(0001) face of ruthenium with 25% of its hcp hollows filled by oxygen in a 2×2 superstructure, Br atom (bonded to H, and to Ru of the surface; donating an H bond to O) of intact adsorbed HBr, coverage 0.99 per nm²
functional: r2SCAN on r2SCAN+rVV10 geometries
remark: at best metastable, as a reacted form is lower
Bader charge of Br (ground state): -0.13 e
Bader charge of Br (with the core hole, counting its charge): 0.24 e
adsorbate's gain of Bader electrons with the core hole (which overstates the charge transfer): 0.49

clean (110)-oriented NiAl surface, Br atom (bonded to 2 Ni and Al of the surface) of reacted SiBr4 (split into Br3Si (on Al and Ni) and Br (on Al and Ni)), coverage 1.08 per nm²
functional: r2SCAN on r2SCAN+rVV10 geometries
remark: other products may be lower
Bader charge of Br (ground state): -0.59 e
Bader charge of Br (with the core hole, counting its charge): -0.08 e
adsorbate's gain of Bader electrons with the core hole (which overstates the charge transfer): 0.56

bare monoclinic HfO2(001), Br atom (bonded to Hf of the surface; accepting an H bond from O) of reacted HBr (split into Br (on Hf) and H (on O)), coverage 0.95 per nm²
functional: r2SCAN on r2SCAN+rVV10 geometries
remark: the surface is metastable, as it has a lower form; other products may be lower
Bader charge of Br (ground state): -0.65 e
Bader charge of Br (with the core hole, counting its charge): 0.09 e
adsorbate's gain of Bader electrons with the core hole (which overstates the charge transfer): 0.26

bare RuAl(110), Br atom (bonded to 2 Ru of the surface) of reacted TiBr4 (split into Br3Ti (on Al and Ru) and Br (on Ru)), coverage 1.00 per nm²
functional: r2SCAN on r2SCAN+rVV10 geometries
remark: other products may be lower
Bader charge of Br (ground state): -0.47 e
Bader charge of Br (with the core hole, counting its charge): -0.02 e
adsorbate's gain of Bader electrons with the core hole (which overstates the charge transfer): 0.63